First-principles data

Task: estimate the rev-vdW-DF2 result for substitutional F at a site 5.4 Å below the Cu(100) surface.
Answer: F height above the topmost atoms of the clean surface -5.63 Å, off-site relaxation distance of fluorine 0.28 Å, shortest F–Cu distance 2.35 Å, net Bader charge of F -0.73 e and maximum relaxation distance of any host atom 0.04 Å

Q: What does HISS give for a regular In-O bond near the interface of amorphous Al2O3 on amorphous InGaZnO4 (3.3 Å into the amorphous InGaZnO4 from interface 2, total charge 0, reaction: In-O + NH3 → In-NH2 + H-O) (remark: one path at one site in one model; not checked against measurements)?
A: The ΔE<sub>IS</sub> vs. neutral site + NH<sub>3</sub>(g) is 0.24 eV, the saddle-point energy relative to the neutral site and NH<sub>3</sub> at infinite separation is 1.24 eV and the final-state energy relative to the isolated neutral site and gas-phase NH<sub>3</sub> is 0.73 eV.